Calculations on AlB5As6 (space group Amm2) with GFN1-xTB (tight binding) yield a cell volume per atom of 17.4 Å³/atom. With PBE0, we obtain for In2AlAsSb2 (space group P3m1) (at 2 GPa) a calculated energy band gap of 0.84 eV. With MACE-MPA-0 (machine-learned potential), we obtain for scheelite-type KTcO4 (under an applied pressure of 3 GPa) (remark: without LO-TO splitting) an ω_max(Γ) of 920 cm^-1. With DFT (r2SCAN), we obtain for ZrTiInC (space group P-6m2) a cell volume per atom of 16.8 Å³/atom. Calculations on antifluorite Li2Te (space group Fm-3m) (under an applied pressure of 0.5 GPa) with B3LYP yield a calculated energy band gap of 4.35 eV. Calculations on double perovskite Ba2ZnOsO6 (under an applied pressure of 3 GPa) with HSEsol yield a net spin moment of 0.20 μB per atom. With DFT (r2SCAN), we obtain for rock-salt YSe (space group Fm-3m) (+1.2% biaxial strain in the (001) plane) a density ρ of 5.718 g cm⁻³, an average distance from each atom to its closest neighbor of 2.870 angstrom, a distance from yttrium to the closest atom in its first coordination shell of 2.870 angstrom, a maximum distance from Y to its first-shell neighbors of 2.914 angstrom and a lattice strain perpendicular to the (001) planes of -0.323 %. With HSEsol, we obtain for ScInN2 (space group P3m1) a calculated energy band gap of 2.30 eV.